Computed values

r2SCAN+rVV10 run on single F atom on a pristine freestanding h-BN monolayer, at the transition state for passing through (remark: bonds of the sheet break open) finished: maximum guest harmonic frequency in the rigid-sheet approximation = 947 cm⁻¹, 2nd highest guest harmonic frequency in the rigid-sheet approximation = 419 cm⁻¹, harmonic wavenumber of the guest with the sheet held still (3rd highest mode, negative if imaginary) = -232 cm-1
r2SCAN+rVV10 run on single S atom on a pristine freestanding h-BN monolayer, where it lands finished: maximum guest harmonic frequency in the rigid-sheet approximation = 351 cm⁻¹, 2nd highest guest harmonic frequency in the rigid-sheet approximation = 117 cm⁻¹, 3rd highest harmonic normal-mode frequency of the guest with all host atoms frozen = 111 cm⁻¹
r2SCAN+rVV10 run on atomic bromine (one atom) on a freestanding monolayer h-BN nanosheet with a single N-site vacancy, the relaxed defect's two sides differ, and one is called the upper, where it lands from above (remark: within the noise) finished: 2nd highest guest harmonic frequency in the rigid-sheet approximation = 85 cm⁻¹, 3rd highest harmonic normal-mode frequency of the guest with all host atoms frozen = 73 cm⁻¹
r2SCAN+rVV10 run on one HF molecule on free-standing monolayer h-BN with a triangular nine-atom hole (six B and three N) whose 9 rim atoms each carry one H, at the transition state for passing through (remark: a lower path may be missing) finished: maximum guest harmonic frequency in the rigid-sheet approximation = 3985 cm⁻¹, 2nd highest guest harmonic frequency in the rigid-sheet approximation = 426 cm⁻¹, 3rd highest harmonic normal-mode frequency of the guest with all host atoms frozen = 114 cm⁻¹, imaginary wavenumber of the unstable mode along the path with the membrane kept stationary = 282 cm⁻¹